Simulation summary

At the r2SCAN+rVV10 level, the ZrIn3(101) surface (No. 139) shows a work function of 4.32 eV.